Computed values

Li5Cu(PO4)2 in Pm by HSE06 → net magnetization 0.00 μB per atom
Bi4GeTe7 in P-3m1 by r2SCAN's bands fitted to HSE06's (with spin-orbit coupling) → HSE06+SOC band gap of the bands used 0.13 eV
(1 0 0) Pt2MnAl surface in I4/mmm by r²SCAN → surface energy 1.29 J/m^2
Sm5Pt2Te2 in Cmcm by r²SCAN → cell volume per atom 27.8 A^3/atom
Ir3Pt in R-3m by r2SCAN, from the optical spectrum → intraband plasma frequency 8.25 eV
In3Se2S2 in C2/m by r²SCAN → r2SCAN resistivity of a square wire of width 8 nm at 300 K, including any spin-orbit correction 84.0 μΩ·cm, electron transport relaxation time τ_tr at 300 K (Drude model, r2SCAN, incl. any SOC correction) 5.1 fs, electrical resistivity due to phonon scattering at 77 K in the Ziman approximation, using r2SCAN with any correction for spin-orbit interaction 15.83 μΩ·cm, Drude plasma frequency from r2SCAN, SOC-corrected where applicable 3.38 eV, phonon-limited TCR at 300 K 0.351 % per K, ρ_max/ρ_min over directions (r2SCAN, SOC-corrected where applicable) 4.66
ZrS in P4/nmm by r²SCAN → calculated E_gap 0.00 eV [lab value: ZrS (NaCl type, Fm-3m): band gap = 0 eV (a metal, no gap)]
LiGdSn2 in Cmcm by Meep, on r2SCAN → WGP extinction ratio at 365 nm 32.5 dB, wire-grid transmission for the passed polarisation at 365 nm 66 %